baddeleyite-type HfO2, (La_Hf–H_i) defect complex, μ_tot(q = -1) = 1 μB, μ_tot(q = -2) = 0 μB, q = -1 in a metastable atomic configuration
functional: HISS
remark: one charge is never the lowest (negative U); the host also self-traps holes; such values missed their lab check
classical (Franck-Condon) emission energy for radiative hole capture at charge -2: 1.30 eV
vertical photoionisation energy for hole release from charge state -1: 5.31 eV

beta-Si3N4, O_i defect, net magnetization 1 μB (q = -1), 0 μB (q = -2)
functional: r2SCAN
remark: one charge is never the lowest (negative U); such energies were too low in their lab check
photon energy of vertical emission on electron capture at charge -1, if radiative: 1.15 eV
vertical photoionisation energy for hole release from charge state -1: 3.84 eV